DFT results

crystal	case	method	remark	result
a-InZnO (In:Zn = 2:1)	O atom (neighbours In at 2.10 Å (which has 5 O), In at 2.15 Å (3 O), In at 2.20 Å (6 O); 3.15 Å from the defect) at an O vacancy (charge 0; the missing O was bonded to 3 In; nearest metals In at 1.6 Å, In at 2.0 Å, In at 2.4 Å, Zn at 3.1 Å and In at 3.5 Å), 1 eV broadening, energy scale calibrated to ZnO's measured peak	r2SCAN with a full core hole	not checked against measurements; a learned potential made the glass	O K-edge σ_abs at peak 1 of 3 1.01 Mb; oxygen K-edge photoabsorption cross section at peak 2 of 3 0.64 Mb; O K-edge absorption cross section at the 3rd of 3 peaks 0.38 Mb
rock salt AlN with Ca on 16.7% of the cation sites and Ge on 16.7% of the cation sites	stress-free, one quasi-random Al32Ca8Ge8N48 cell	r2SCAN+rVV10	-	cell volume divided by the number of cation sites 19.07 Å³
additional He atom in a-TaN	in one cell, at the highest saddle of the easiest endless path, with nearby atoms N 1.92, Ta 1.93, N 1.94, Ta 2.02, Ta 2.05, N 2.13 Å away	r2SCAN	a learned potential made the glass	He imaginary frequency, lowest of 3 modes, frozen-host approximation 265 cm⁻¹; ν2 of He (fixed host, ν1 ≤ ν2 ≤ ν3) 717 cm⁻¹; helium vibrational wavenumber in the fixed host (highest of three modes) 1003 cm⁻¹
bare m-ZrO2(001)	etch step HF(g) → F (on 1 Zr) + H (on 1 O), with the surface's Zr-O formed, and Zr-O parted (HF splitting its H-F bond, starting over Zr and O), 1.07 nm² cell	HSE06-D3(BJ)//r2SCAN+rVV10	not checked against measurements; the surface is metastable, as it has a lower form	energy change on forming the product from the separated reactants -3.05 eV
monoclinic hafnium dioxide	complex formed by H in an interstitial position and Y on the Hf site, in its lowest form at each charge	DD-r2SCAN	the pair may not be bound; not checked against measurements	lowest diagonal component of the elastic dipole tensor in its principal axes, for charge state -2 and a Fermi level at the valence band edge (positive if it swells the crystal) 8.6 eV; second-largest principal value of the elastic dipole tensor Pij at q = -2 with the Fermi level at the valence band edge (positive sign for expansion) 13.2 eV; P_max(q = -2, EF = E_VBM), largest eigenvalue of the elastic dipole tensor (positive = expansion) 20.1 eV
amorphous mixed oxide of indium, gallium and zinc in the atomic proportions 1:4:1	O atom (bonded to 2 Ga and 1 Zn; 2.80 Å from the defect) at an O vacancy (charge +2; the missing O was bonded to 2 Ga and 1 Zn; nearest metals Zn at 2.0 Å, Ga at 2.4 Å, Ga at 3.0 Å, Zn at 3.5 Å and In at 3.6 Å)	LAK on r2SCAN geometries	such values missed their lab check; a learned potential made the glass	¹⁷O quadrupole coupling constant (C_Q) 4.56 MHz
the aqueous cleavage of the Si-Si bond of Si(SiH3)F2-SiH3 (a cluster model of silicon) by OH⁻	1 further explicit water, etchant at 1 mol/L, associative path	LC-ωPBE-D3(BJ)/SMD//B3LYP-D4	this method missed its lab check; the change with temperature is unreliable; with so few waters the barrier may be far off	log10 k (Eyring, per bond, k in s⁻¹, 80 °C, 1 M etchant) 4.7
bare TiN (100) substrate	surface N atom (bonded to 5 Ti, and to Ga of the adsorbate; level with the adsorbate-free surface's top heavy atom) beside the adsorbed product of the step GaEt3 → GaEt2* + Et*, coverage 0.86 per nm²	r2SCAN+rVV10	the product may have lower forms	minimum N–Ti bond length 2.13 Å; maximum N–Ti bond length 2.25 Å; N–Ga bond length to the adsorbate 2.17 Å
Ga–O bond cleavage in the Ga silicate cluster model [Ga(OH)3-OSi(OH)3]⁻ by OH⁻ in aqueous solution	3 further explicit waters, etchant at 1 mol/L, hydrolysis	ωB97M-V/SMD//B3LYP-D4	this method missed its lab check; continuum solvation is poor at so high a charge; includes the metal's uptake of water; the metal may hold too few waters; forms with a further bridge, which can be much lower, were left out	ΔG‡ (Ga–O cleavage, 25 °C, vs. separated reactants) 24.6 kJ mol⁻¹
Si(100)-(2×1), with one H on each dimer atom, after adding 5.1 HCl per nm²	one impact of a neutral 25 eV Ar atom, incident along the normal, aimed at a point 0.1 Å from the highest Si atom, on a line that passes 1.65 Å from Cl 1.1 Å above the top and 0.10 Å from Si at the top, slab at 0 K, at the moment of the greatest force on the projectile	r2SCAN molecular dynamics	one trajectory, not a mean	force acting on the projectile 30.8 eV/Å; nearest-neighbour projectile–Si separation dNN 1.62 Å; vertical distance of the projectile below the host's top atom (negative above it) -1.48 Å; projectile's kinetic energy 4.76 eV
Fe4 cluster adsorbed on clean RuO2(110)	lowest form found, unreacted with the surface	RPBE	the same calculation in r2SCAN+rVV10 missed its lab check; rests on an intact structure that is metastable against reacting with the surface; the slab's magnetism may be an artefact	energy to remove one atom from the cluster as an isolated adatom 0.40 eV
reaction IrCp(CO)2* → Ir(CO)2* + (Cp)* on Ir(111) precovered with 3.7 NH per nm²	1.61 nm² cell	rev-vdW-DF2	this method missed its lab check on clean surfaces' barriers; an adsorbate's ring lies on the surface, and has nearly left its metal; the layer has a lower arrangement that the search missed; the search may have missed a lower arrangement of the layer	activation energy (Ea) relative to the adsorbed reactant state 0.44 eV